Calculated properties

We ran TASK on AlSiGe2C3N (Pm) and found that its calculated E_gap is 2.97 eV.